Computed values

Formula	Symmetry	Theory	Remark	Theoretical bandgap energy [eV]
BaAu4Bi4	P4_2/nmc	r2SCAN+rVV10	-	0.00
Hf3ZrPd12	P4/mmm	DFT-r2SCAN	-	0.00
Na5UTe5	C2/m	DFT-HSE06	-	1.06
Mo8Mn	I4/mmm	DFT-r2SCAN	-	0.00
RbSc5Te8	C2/m	DFT-HSE06	-	0.98
Cs3Pm(PO4)2	P-3m1	DFT-HSE06	4f levels left out	6.40
PbCr4Se8	R-3m	DFT-HSE06	-	0.00
Sr3Ni6Sb4P2	Immm	DFT-r2SCAN	-	0.00
ThAsTe	P4/nmm	DFT-HSE06	-	0.00
La2AgGa2	C2/m	DFT-r2SCAN	-	0.00
LiHg2CdF8	P-1	DFT-HSE06	-	0.00
Y4IrCl5	C2/m	DFT-HSE06	-	0.00
Ba2PdZrO6	Fm-3m	DFT-HSE06	-	2.81
Ra4SeS3	Cmmm	DFT-HSE06	-	3.19
Zr2Ir5Sn	Pbam	DFT-r2SCAN	-	0.00
MgMn(SeO4)2	I-4m2	DFT-HSE06	-	4.15